First-principles data

When a pair of neutral Fe and As atoms in vacuum (lowest-energy state found, with respect to the isolated atoms) is calculated with scalar-relativistic Hartree-Fock (remark: not checked against measurements), the pair potential V(r) at r = 2 Å is 1.669 eV.
When a pair of neutral Xe and Cs atoms in vacuum (lowest-energy state found, with respect to the isolated atoms) is calculated with scalar-relativistic CCSD(T) (remark: not checked against measurements), the pair potential V(r) at r = 2.6 Å is 3.190 eV, the pair potential V(r) at r = 2.8 Å is 1.759 eV, the pair potential V(r) at r = 3 Å is 0.958 eV, the pair potential V(r) at r = 3.25 Å is 0.442 eV, the pair potential V(r) at r = 3.5 Å is 0.204 eV and the pair potential V(r) at r = 3.75 Å is 0.097 eV.
When a pair of neutral Nb and Hg atoms in vacuum (lowest-energy state found, with respect to the isolated atoms) is calculated with scalar-relativistic ωB97M-V (remark: not checked against measurements), the pair potential V(r) at r = 0.8 Å is 716.5 eV, the pair potential V(r) at r = 0.9 Å is 434.6 eV, the pair potential V(r) at r = 1 Å is 270.5 eV, the pair potential V(r) at r = 1.1 Å is 172.6 eV, the pair potential V(r) at r = 1.2 Å is 112.4 eV and the pair potential V(r) at r = 1.3 Å is 74.45 eV.
We ran scalar-relativistic r2SCAN on a pair of neutral O and Ca atoms in vacuum (lowest-energy state found, with respect to the isolated atoms) (remark: not checked against measurements) and found that its pair potential V(r) at r = 0.8 Å is 71.95 eV, its pair potential V(r) at r = 0.9 Å is 40.30 eV, its pair potential V(r) at r = 1 Å is 22.69 eV, its pair potential V(r) at r = 1.1 Å is 12.46 eV, its pair potential V(r) at r = 1.2 Å is 6.030 eV and its pair potential V(r) at r = 1.3 Å is 1.680 eV.